Calculations on CoPdNi₆ (P4/mmm) with MACE-MPA-0 (machine-learned potential) yield a GH of 91.34 GPa, a polycrystalline Young's modulus (Hill) of 238.6 GPa, a C11 of 343.4 GPa, a C12 of 102.0 GPa, a C13 of 170.3 GPa and a C33 of 276.5 GPa.

With PET-OMAD-S (machine-learned potential), we obtain for Nb2W3 (R-3m) a GH of 80.11 GPa, a polycrystalline Young's modulus (Hill) of 215.6 GPa, a C11 of 338.0 GPa, a C12 of 177.7 GPa, a C13 of 183.7 GPa and a C33 of 332.7 GPa.

Calculations on K3MnCl5 (I4/mcm) with PET-OMat-S (machine-learned potential) yield a GH of 6.33 GPa, a polycrystalline Young's modulus (Hill) of 16.40 GPa, a C11 of 18.51 GPa, a C12 of 8.77 GPa, a C13 of 11.20 GPa and a C33 of 21.81 GPa.

Calculations on YbNiIn5 (P4/mmm) with MACE-MPA-0 (machine-learned potential) yield a GH of 26.84 GPa, a polycrystalline Young's modulus (Hill) of 68.95 GPa, a C11 of 93.79 GPa, a C12 of 36.72 GPa, a C13 of 36.06 GPa and a C33 of 76.27 GPa.

With PET-OMAD-S (machine-learned potential), we obtain for Pd₅Hf₃ (P4/mmm) a GH of 48.04 GPa, a polycrystalline Young's modulus (Hill) of 131.0 GPa, a C11 of 191.2 GPa, a C12 of 163.9 GPa, a C13 of 117.4 GPa and a C33 of 261.0 GPa.

Calculations on AgGe₂Te₃ (C2/c) with MACE-MPA-0 (machine-learned potential) yield a GH of 20.88 GPa, a polycrystalline Young's modulus (Hill) of 54.21 GPa, an ω_max(Γ) of the simulation cell of 147.6 cm-1, an energy relative to the Immm ordering of -0.558 meV per atom, a Hill-averaged Poisson ratio of 0.298 and a speed of sound (longitudinal, polycrystalline) of 3.302 km/s.

Calculations on Ag₂MgBaAs₂O₈ (P3̄) with r2SCAN meta-GGA yield a GH of 38.80 GPa, a polycrystalline Young's modulus (Hill) of 101.9 GPa, a C11 of 168.6 GPa, a C12 of 88.33 GPa and a C13 of 52.01 GPa.

Calculations on Sn₇Ge₅ (Cm) with PET-OMAD-S (machine-learned potential) yield a GH of 14.60 GPa, a polycrystalline Young's modulus (Hill) of 40.49 GPa, a Hill-averaged Poisson ratio of 0.387, a speed of sound (longitudinal, polycrystalline) of 3.340 km/s, a shear sound speed (polycrystalline) of 1.437 km/s and an elastic-constant Debye temperature TD of 169.1 K.

Calculations on Pd₂Ni₃Co₅ (Amm2) with EAM (force field) yield a GH of 55.85 GPa, a polycrystalline Young's modulus (Hill) of 150.8 GPa, a Hill-averaged Poisson ratio of 0.350, a speed of sound (longitudinal, polycrystalline) of 5.046 km/s, a shear sound speed (polycrystalline) of 2.424 km/s and an elastic-constant Debye temperature TD of 355.0 K.

Calculations on BaCu4P2 (R-3m) with PET-OMat-S (machine-learned potential) yield a GH of 26.78 GPa, a polycrystalline Young's modulus (Hill) of 72.82 GPa, a C11 of 152.1 GPa, a C12 of 70.03 GPa, a C13 of 48.43 GPa and a C33 of 143.3 GPa.

With PET-OMat-S (machine-learned potential), we obtain for Al₂Zr₅B₃ (R3̄m) a GH of 50.33 GPa, a polycrystalline Young's modulus (Hill) of 129.2 GPa, a C11 of 153.7 GPa, a C12 of 76.03 GPa, a C13 of 64.71 GPa and a C33 of 175.9 GPa.

With DFT (PBEsol), we obtain for Ag₆LaSi₂ (P4/mmm) (remark: doubtful) a GH of 39.54 GPa, a polycrystalline Young's modulus (Hill) of 105.9 GPa, a C33 of 138.2 GPa, a Hill-averaged Poisson ratio of 0.339, a speed of sound (longitudinal, polycrystalline) of 4.344 km/s and a shear sound speed (polycrystalline) of 2.143 km/s.

Calculations on InNaCs₂ClF₅ (I4mm) with PET-OMat-S+D3(BJ) (machine-learned potential) yield a GH of 13.63 GPa, a polycrystalline Young's modulus (Hill) of 35.45 GPa, a C11 of 64.06 GPa, a C12 of 6.68 GPa, a C13 of 15.36 GPa and a C33 of 64.02 GPa.

With DFT (PBEsol), we obtain for AgNa₂KO₂ (I4/mmm) a GH of 14.13 GPa, a polycrystalline Young's modulus (Hill) of 38.07 GPa, a C11 of 71.25 GPa, a C12 of 22.94 GPa and a C13 of 26.03 GPa.

With SevenNet-0 (machine-learned potential), we obtain for FeCsF₆ (R3̄m) a GH of 2.42 GPa, a polycrystalline Young's modulus (Hill) of 6.69 GPa, a C11 of 13.20 GPa, a C12 of 8.85 GPa, a C13 of 3.62 GPa and a C33 of 30.23 GPa.

With MACE-MPA-0 (machine-learned potential), we obtain for AgBa2Fe2N3 (Cc) a GH of 24.32 GPa, a polycrystalline Young's modulus (Hill) of 64.08 GPa, a Hill-averaged Poisson ratio of 0.317, a speed of sound (longitudinal, polycrystalline) of 3.816 km/s, a shear sound speed (polycrystalline) of 1.974 km/s and an elastic-constant Debye temperature TD of 251.8 K.

With MACE-MPA-0 (machine-learned potential), we obtain for NiCoV₂Si₂ (P4̄m2) a GH of 70.68 GPa, a polycrystalline Young's modulus (Hill) of 188.1 GPa, a C11 of 282.2 GPa, a C12 of 127.7 GPa, a C13 of 145.0 GPa and a C33 of 267.1 GPa.

Calculations on Co₂FeS₄ (C2/m) with SevenNet-l3i5 (machine-learned potential) yield a GH of 36.79 GPa, a polycrystalline Young's modulus (Hill) of 93.66 GPa, a Hill-averaged Poisson ratio of 0.273, a speed of sound (longitudinal, polycrystalline) of 4.776 km/s, a shear sound speed (polycrystalline) of 2.670 km/s and an elastic-constant Debye temperature TD of 368.2 K.

Calculations on In₂Ir₂Ca (I4/mmm) (started as Fmmm) with MACE-MPA-0 (machine-learned potential) yield a GH of 21.45 GPa, a polycrystalline Young's modulus (Hill) of 59.49 GPa, a C11 of 109.2 GPa, a C12 of 57.77 GPa, a C13 of 85.61 GPa and a C33 of 145.0 GPa.

With HSE06 hybrid DFT, we obtain for Co₂BO₃F (R3̄c) (remark: not the ground state) a GH of 17.18 GPa, a polycrystalline Young's modulus (Hill) of 48.36 GPa, a C11 of 168.9 GPa, a C12 of 88.46 GPa, a C13 of 64.34 GPa and a C33 of 84.28 GPa.

With MACE-MPA-0 (machine-learned potential), we obtain for Ag₂Nb (P6/mmm) (on the lattice of NbCu2) a GH of 115.9 GPa, a polycrystalline Young's modulus (Hill) of 317.5 GPa, a C11 of 672.3 GPa, a C12 of 372.1 GPa, a C13 of 252.5 GPa and a C33 of 592.8 GPa.

Calculations on Cu₃NiMg₂ (R3̄m) with PET-OMat-S (machine-learned potential) yield a GH of 44.77 GPa, a polycrystalline Young's modulus (Hill) of 116.9 GPa, a C11 of 165.7 GPa, a C12 of 71.01 GPa, a C13 of 63.79 GPa and a C33 of 172.5 GPa.

Calculations on Ba2CdSe2F2 (P-4m2) with DFT (PBEsol) yield a GH of 24.84 GPa, a polycrystalline Young's modulus (Hill) of 63.94 GPa, a C11 of 93.77 GPa, a C12 of 25.60 GPa and a C13 of 38.69 GPa.

With EAM (force field), we obtain for Ni2PdAl (P4/mmm) a GH of 35.75 GPa, a polycrystalline Young's modulus (Hill) of 95.85 GPa, a C11 of 128.3 GPa, a C12 of 78.66 GPa, a C13 of 91.19 GPa and a C33 of 124.5 GPa.

Calculations on Al₂AgPd₆ (Fmmm) with MACE-MPA-0 (machine-learned potential) yield a GH of 46.26 GPa, a polycrystalline Young's modulus (Hill) of 125.2 GPa, a Hill-averaged Poisson ratio of 0.354, a speed of sound (longitudinal, polycrystalline) of 4.595 km/s, a shear sound speed (polycrystalline) of 2.187 km/s and an elastic-constant Debye temperature TD of 295.2 K.

With SevenNet-0 (machine-learned potential), we obtain for NaMnAsO4 (I-4) a GH of 15.38 GPa, a polycrystalline Young's modulus (Hill) of 40.31 GPa, a C11 of 52.31 GPa, a C12 of 25.96 GPa, a C13 of 28.92 GPa and a C33 of 47.22 GPa.

With SevenNet-0 (machine-learned potential), we obtain for Cu₂AuGeTe₄ (Ama2) a GH of 7.04 GPa, a polycrystalline Young's modulus (Hill) of 20.22 GPa, an ω_max(Γ) of the simulation cell of 182.9 cm-1, an energy relative to the I4̄2m ordering of 8.891 meV per atom, a Hill-averaged Poisson ratio of 0.435 and a speed of sound (longitudinal, polycrystalline) of 3.035 km/s.

With MACE-MPA-0 (machine-learned potential), we obtain for Zr8Ag4Zn3Hg (Immm) a GH of 32.94 GPa, a polycrystalline Young's modulus (Hill) of 88.88 GPa, a Hill-averaged Poisson ratio of 0.349, a speed of sound (longitudinal, polycrystalline) of 4.173 km/s, a shear sound speed (polycrystalline) of 2.009 km/s and an elastic-constant Debye temperature TD of 248.5 K.

With BEEF-vdW, we obtain for ZnBeO₂ (I4̄2d) a GH of 83.43 GPa, a polycrystalline Young's modulus (Hill) of 213.5 GPa, a C11 of 250.4 GPa, a C12 of 129.1 GPa and a C13 of 127.6 GPa.

Calculations on MoTiP₂ (P6₃/mmc) with PET-OMat-S (machine-learned potential) yield a GH of 112.1 GPa, a polycrystalline Young's modulus (Hill) of 274.3 GPa, a C11 of 246.5 GPa, a C12 of 81.92 GPa, a C13 of 129.6 GPa and a C33 of 368.6 GPa.

With PET-OMAD-S (machine-learned potential), we obtain for ordered Ga₀.₆₂₅Al₀.₃₇₅As₀.₁₂₅Sb₀.₈₇₅ (Pmm2) a GH of 28.21 GPa, a polycrystalline Young's modulus (Hill) of 71.47 GPa, a Hill-averaged Poisson ratio of 0.267, an estimated Vickers hardness (empirical correlation) of 4.259 GPa, a speed of sound (longitudinal, polycrystalline) of 4.196 km/s and a shear sound speed (polycrystalline) of 2.366 km/s.

Calculations on Al₄Ni₂CoRu (Amm2) with PET-OMat-S (machine-learned potential) yield a GH of 89.00 GPa, a polycrystalline Young's modulus (Hill) of 227.3 GPa, a Hill-averaged Poisson ratio of 0.277, a speed of sound (longitudinal, polycrystalline) of 6.672 km/s, a shear sound speed (polycrystalline) of 3.706 km/s and an elastic-constant Debye temperature TD of 531.8 K.